Computed values

| compound | symmetry | case | method | result |
|---|---|---|---|---|
| K2LiGaAs2 | Cmce, #64 | Pb_Ga center, 1/4 substitution | r²SCAN | lattice constant a 12.77 Å; lattice constant b 15.38 Å; lattice constant c 6.331 Å; mean distance from the doped site to its 4 nearest neighbours 2.844 Å; change in volume per atom 4.682 % |
| Ga7BAs4Sb4 | P1, #1 | Sn_As center (site 1 of 4), 1/8 substitution | r²SCAN | lattice constant a 4.091 Å; lattice constant b 7.107 Å; lattice constant c 14.38 Å; mean distance from the doped site to its 4 nearest neighbours 2.565 Å; change in volume per atom 1.454 % |
| Al4PAsSb2 | I-4, #82 | - | r²SCAN | lattice constant a 5.883 Å; lattice constant c 11.68 Å |
| Y2TaPt4Ge3 | C222, #21 | Fe_Pt center (site 3 of 3), 1/12 substitution | r²SCAN | lattice constant a 5.832 Å; lattice constant b 5.831 Å; lattice constant c 10.83 Å; mean distance from the doped site to its 5 nearest neighbours 2.368 Å; change in volume per atom -1.529 % |
| Ta3V3O13 | Cm, #8 | S_O center (site 12 of 13), 1/26 substitution | HSE06 | lattice constant a 12.71 Å; lattice constant b 3.889 Å; lattice constant c 10.20 Å; mean distance from the doped site to its 3 nearest neighbours 2.429 Å; change in volume per atom 1.607 % |
| CdZnGe2As4 | I-4 | - | r²SCAN | lattice constant a 5.828 Å; lattice constant c 11.27 Å |
| Pd5AgSn3 | P63/mcm, #193 | - | r²SCAN | lattice constant a 7.946 Å; lattice constant c 5.628 Å; density 10.75 g/cm³; mean distance to the nearest neighbour 2.693 Å; shortest distance between two atoms 2.636 Å |
| Ta3Mn7FeAl | P3m1, #156 | - | r²SCAN | lattice constant a 4.829 Å; lattice constant c 7.771 Å |
| Cd4ZnSeTe4 | I-4m2, #119 | - | HSE06 | lattice constant a 4.523 Å; lattice constant c 31.98 Å; density 5.605 g/cm³; mean distance to the nearest neighbour 2.744 Å; shortest distance between two atoms 2.691 Å |
| CoCuAl | F-43m, #216 | - | PBEsol | lattice constant a 5.464 Å |
| TiO | P-62m, #189 | Ga_Ti center (6-fold site), 1/18 substitution | r²SCAN | lattice constant a 4.975 Å; lattice constant c 2.915 Å; mean distance from the doped site to its 6 nearest neighbours 2.254 Å; change in volume per atom 1.521 % |
| TiNb2TaC4 | P4/mmm, #123 | Mo_Ta center, 1/4 substitution | r²SCAN | lattice constant a 4.435 Å; lattice constant c 4.439 Å; mean distance from the doped site to its 6 nearest neighbours 2.233 Å; change in volume per atom -0.456 % |